First-principles data

Formula, Space group, Case, Functional, Remark, Substitutional energy [eV]
ThRhSb, #216, "Te_Sb, 1 of 8 replaced", r²SCAN, -, 0.41
ScHf2ZrN4, #10, "O_N (next to 3 Hf, 1 Sc and 2 Zr), 1 of 16 replaced", r²SCAN, -, -1.32
Ag2Ga2S3Te, #5, "Br_S (site 1 of 2), 1 of 12 replaced", SevenNet-l3i5 (machine-learned potential), -, 0.17
Sr2Au3AgAl4, #21, "Cd_Al (site 3 of 3), 1 of 12 replaced", r2SCAN+SOC, doubtful: it includes the strain energy of another functional's geometry, 0.38
Ti3FeAl3Si2, #157, "Ni_Si, 1 of 6 replaced", GGA-PBEsol, -, 0.03
cubic BaSi2, -, "La_Ba, 1 of 8 replaced", AM05, doubtful: it includes the strain energy of another functional's geometry, 0.17
Ti2GaN, P63/mmc, "Zr substituting for Ti, 1 in 16", GGA-PBEsol, -, 0.46
Ca2RhPdN, P4/mmm, "O substituting for N, 1 in 6", HSE, doubtful: it includes the strain energy of another functional's geometry, -2.43
Mo2C, #162, "Hf_Mo, 1 of 18 replaced", GGA-PBEsol, doubtful, -1.19
Ca2Pd6As3, #157, "Sc_Ca, 1 of 6 replaced", GGA-PBEsol, -, 0.32
Sc2Pt4AlSi3, P-4m2, "In substituting for Si (8-fold site), 1 in 12", PET-OMAD-S (machine-learned potential), -, 0.88
Zr2Sn2S5Se3, #156, "P_S (site 4 of 5), 1 of 20 replaced", HSE06+D3(BJ), doubtful: it includes the strain energy of another functional's geometry, 3.09